Computed values

Li2HgPuCl8 in P2/m; r2SCAN+rVV10; effective mass of holes in a direction inclined at 8° to [101]: 1.1 m_e; effective mass of holes in a direction inclined at 7° to [10−1]: 8.4 m_e
Ba2MgC6O6N6 in R-3; r2SCAN meta-GGA; hole effective mass in the ab plane: 8.8 m_e; hole mass parallel to the c-axis: 13 m_e
KBaOsO4 in I4mm; r2SCAN meta-GGA; hole effective mass in the ab plane: 3.0 m_e; hole mass parallel to the c-axis: 13 m_e
ordered CaIn0.5Ga0.5F4 in P2/m; r2SCAN meta-GGA; hole effective mass at 3 degrees from the crystallographic c direction: 1.4 m_e; b-axis hole effective mass: 2.1 m_e; valence-band hole effective mass at an angle of 3° to the reciprocal axis a*: 15 m_e
monoclinic RbH2PO4 in P2_1/c; r2SCAN meta-GGA; effective mass of holes in a direction inclined at 4° to [101]: 8.4 m_e; effective mass of holes in a direction inclined at 18° to [10−1]: 11 m_e; b-axis hole effective mass: 15 m_e
C4H3O2N2I in P2_1; r2SCAN+rVV10; b-axis hole effective mass: 2.9 m_e; effective mass of holes at 2° to the a-axis: 33 m_e
C16H16HgN2O8S2 in P-1; r2SCAN+rVV10; hole effective mass at 21 degrees from the crystallographic c direction: 18 m_e; effective mass of holes in a direction inclined at 17° to [11−1]: 28 m_e
WYBa2O6 in R-3m; r2SCAN+U; hole effective mass in the ab plane: 3.6 m_e; hole mass parallel to the c-axis: 2.6 m_e